Calculated properties

Formula  Space group  Functional  Result
BaGaSbF  P4/nmm  r²SCAN+rVV10  interband contribution to ε_2 at 0.5 eV 0.38; interband contribution to ε_2 at 0.75 eV 0.23; interband contribution to ε_2 at 1 eV 0.16; interband contribution to ε_2 at 1.25 eV 0.22; interband contribution to ε_2 at 1.5 eV 1.9; interband contribution to ε_2 at 2 eV 10
Zr2CoAu  P4/mmm  r2SCAN  interband contribution to ε_2 at 3 eV 13; interband contribution to ε_2 at 5 eV 10
Sc5ZrAu4  P4/mmm  r2SCAN  interband contribution to ε_2 at 0.5 eV 85; interband contribution to ε_2 at 0.75 eV 40; interband contribution to ε_2 at 1 eV 30; interband contribution to ε_2 at 1.25 eV 19; interband contribution to ε_2 at 1.5 eV 12; interband contribution to ε_2 at 2 eV 8.6
FeCo5  Cmmm  r2SCAN  interband contribution to ε_2 at 0.5 eV 47; interband contribution to ε_2 at 0.75 eV 26; interband contribution to ε_2 at 1 eV 16; interband contribution to ε_2 at 1.25 eV 11; interband contribution to ε_2 at 1.5 eV 8.1; interband contribution to ε_2 at 2 eV 13
ZrRh  Pnma  r2SCAN  interband contribution to ε_2 at 3 eV 19; interband contribution to ε_2 at 5 eV 14
CaAu7  Fm-3m  r2SCAN  interband contribution to ε_2 at 0.5 eV 32; interband contribution to ε_2 at 0.75 eV 56; interband contribution to ε_2 at 1 eV 39; interband contribution to ε_2 at 1.25 eV 23; interband contribution to ε_2 at 1.5 eV 14; interband contribution to ε_2 at 2 eV 9.5
Sc4P3Te  P63/mmc  r2SCAN  interband contribution to ε_2 at 3 eV 11; interband contribution to ε_2 at 5 eV 8.7
Y6SiAs2S3  C2/m  r2SCAN  interband contribution to ε_2 at 0.5 eV 3.5; interband contribution to ε_2 at 0.75 eV 1.4; interband contribution to ε_2 at 1 eV 1.6; interband contribution to ε_2 at 1.25 eV 2.2; interband contribution to ε_2 at 1.5 eV 3.4; interband contribution to ε_2 at 2 eV 5.8
Ni5Rh4  I4/mmm  r2SCAN  interband contribution to ε_2 at 3 eV 14; interband contribution to ε_2 at 5 eV 5.0
Rh5GaSn2  Pbam  r2SCAN  interband contribution to ε_2 at 0.5 eV 62; interband contribution to ε_2 at 0.75 eV 44; interband contribution to ε_2 at 1 eV 40; interband contribution to ε_2 at 1.25 eV 38; interband contribution to ε_2 at 1.5 eV 35; interband contribution to ε_2 at 2 eV 26
Cu4Au2Zn  I4/mmm  r2SCAN  interband contribution to ε_2 at 3 eV 7.5; interband contribution to ε_2 at 5 eV 5.0
Y2In3  Fdd2  r2SCAN  interband contribution to ε_2 at 3 eV 15; interband contribution to ε_2 at 5 eV 8.0
TiNb2AuN  P4/mmm  r2SCAN  interband contribution to ε_2 at 0.5 eV 55; interband contribution to ε_2 at 0.75 eV 51; interband contribution to ε_2 at 1 eV 43; interband contribution to ε_2 at 1.25 eV 37; interband contribution to ε_2 at 1.5 eV 29; interband contribution to ε_2 at 2 eV 27
Y6C2NTe3  C2/m  r2SCAN  interband contribution to ε_2 at 0.5 eV 0.45; interband contribution to ε_2 at 0.75 eV 0.11; interband contribution to ε_2 at 1 eV 0.03; interband contribution to ε_2 at 1.25 eV 0.69; interband contribution to ε_2 at 1.5 eV 2.7; interband contribution to ε_2 at 2 eV 7.6
Ca3Cu6Ga2  Im-3m  r2SCAN  interband contribution to ε_2 at 3 eV 8.8; interband contribution to ε_2 at 5 eV 4.6
ZrTi3Pd12  P4/mmm  r2SCAN  interband contribution to ε_2 at 3 eV 30; interband contribution to ε_2 at 5 eV 6.6
LaCuAl11  C2/m  r2SCAN  interband contribution to ε_2 at 0.5 eV 191; interband contribution to ε_2 at 0.75 eV 123; interband contribution to ε_2 at 1 eV 91; interband contribution to ε_2 at 1.25 eV 61; interband contribution to ε_2 at 1.5 eV 43; interband contribution to ε_2 at 2 eV 27
ZrPdPtZn  I-4m2  r2SCAN  interband contribution to ε_2 at 0.5 eV 57; interband contribution to ε_2 at 0.75 eV 43; interband contribution to ε_2 at 1 eV 34; interband contribution to ε_2 at 1.25 eV 30; interband contribution to ε_2 at 1.5 eV 28; interband contribution to ε_2 at 2 eV 22
Yb2Ga  Pnma  r2SCAN  interband contribution to ε_2 at 3 eV 9.7; interband contribution to ε_2 at 5 eV 5.8
Ir2Al5  P63/mmc  r2SCAN  interband contribution to ε_2 at 0.5 eV 14; interband contribution to ε_2 at 0.75 eV 26; interband contribution to ε_2 at 1 eV 47; interband contribution to ε_2 at 1.25 eV 25; interband contribution to ε_2 at 1.5 eV 18; interband contribution to ε_2 at 2 eV 19
milotaite (PdSbSe)  -  r2SCAN  interband contribution to ε_2 at 0.5 eV 84; interband contribution to ε_2 at 0.75 eV 39; interband contribution to ε_2 at 1 eV 22; interband contribution to ε_2 at 1.25 eV 20; interband contribution to ε_2 at 1.5 eV 23; interband contribution to ε_2 at 2 eV 15
Y4PTe2S  P2/m  r²SCAN+rVV10  interband contribution to ε_2 at 3 eV 4.6; interband contribution to ε_2 at 5 eV 8.6
ScNi3C  Pm-3m  r2SCAN  interband contribution to ε_2 at 3 eV 14; interband contribution to ε_2 at 5 eV 6.9
V2Si  Pnma  r2SCAN  interband contribution to ε_2 at 3 eV 20; interband contribution to ε_2 at 5 eV 9.9